We ran r²SCAN on Al-deficient site (V_Al) with 3 H added, close to the a-Al₂O₃/a-InGaZnO₄ interface (z = 1.8 Å into amorphous Al₂O₃, with z = 0 at interface 1) (remark: one site in one model; not checked against measurements) and found that its interstitial-H binding energy (positive if bound) relative to 3 separate H_i 5.2 Å into amorphous Al₂O₃, Fermi energy at the a-InGaZnO₄ VBM is 2.54 eV.